YZnPO [No. 166] was studied in r²SCAN, where its modulus of rigidity equals 62 GPa and its Young's modulus (Y) equals 156 GPa.